Simulation summary

| compound | space group | case | method | remark | result |
|---|---|---|---|---|---|
| α-Al2O3 | R-3c | interstitial Ag, net spin 0 μB at charge +1 and 1 μB at charge 0 | DD-r2SCAN | the same atoms are lower as another defect; one charge is never the lowest (negative U) | (0/+1) charge transition level above the VBM 7.99 eV; (0/+1) charge transition level below the CBM 2.15 eV |
| Ru | P6_3/mmc | (0001) cleavage with Pd replacing Ru atoms at the fracture plane, 1 Pd per 4 primitive in-plane unit cells (planar density 3.95 × 10¹⁴ cm⁻²), electrically neutral cell, fracture plane between layers initially 2.13 Å apart | r2SCAN meta-GGA | - | normal traction Tn at rigid opening δ = 2.2 Å 6.69 GPa |
| elementary step CH3CCHC* → CH2CCHC* + H* on the Si-terminated (210) surface of HfSi (cell with b < c < a) | - | - | RPBE//rev-vdW-DF2 | not checked against measurements | energy of reaction with all species adsorbed separately 0.41 eV |
| InGaZnO4 (R3m) with I on 6.25% of the O sites (3.1×10²¹ cm⁻³) | - | crystal with Ga and Zn in separate layers, periodic array of neutral dopants, site beside 1 Ga and 3 Zn, at the undoped r2SCAN lattice, no spin-orbit coupling | TASK on r2SCAN geometries | not checked against measurements; the structure may be peculiar to so small a cell; its carriers are neither clearly free nor bound; the valence band edge is ill-defined | Ev(doped) − Ev(undoped) for the lowest sublevel of the split edge -0.564 eV; SW of the lowest VBM sublevel 21 %; energy shift upon doping of the second-lowest component of the split valence band maximum 0.058 eV; VBM spectral weight (second split component from the bottom) 37 % |